DFT results

* Si(111), with one Cl on each top Si atom, recoil ejection of Cl from the surface, kick along the outward normal to the Cl atom, which has 1 Cl-Si bond to the surface and is outermost, 1.15 nm² cell at 0 K, one trajectory after a recoil of 4.977 eV: r2SCAN molecular dynamics attractive force drawing Cl back to the surface after 10.26 fs 2.83 eV/Å, attractive force drawing Cl back to the surface after 23.04 fs 2.37 eV/Å, attractive force drawing Cl back to the surface after 39.39 fs 1.81 eV/Å, attractive force drawing Cl back to the surface after 57.44 fs 0.96 eV/Å, attractive force drawing Cl back to the surface after 85.27 fs 0.29 eV/Å